Simulation summary

According to r2SCAN, ZrV3C (Pnma) has a bulk modulus of 191 GPa.

At the r²SCAN+U+rVV10 level, orthorhombic CuGeO3 (Pmma) shows a net magnetization of 0.00 μ_B/atom.